Simulation summary

Calculations on Co1 Ni2 Si3 Ta3 in P3m1 with BLYP (remark: doubtful: it includes the strain energy of another functional's geometry) yield a ΔE_f of -0.1 eV/atom.
With PET-OMat-S (machine-learned potential), we obtain for Nb1 Ta1 Te8 in P422 a ΔE_f of -0.3 eV/atom.
Experiment gives GeSe (Pnma) a formation enthalpy of -50.3 kJ/mol (298.15 K, fluorine combustion calorimetry). Calculations on GeSe in Pm-3m with DFT-r2SCAN yield a ΔE_f of 0.3 eV/atom.
Calculations on Co4 Ir1 Ni2 in R3m with DFT-PBEsol yield an electronic density of states near the Fermi level (within about 0.2 eV) of 1.217 states/eV per atom, a spin polarization P close to the Fermi level of -42.69 % and a highest spin moment of any atom of 1.678 Bohr magnetons.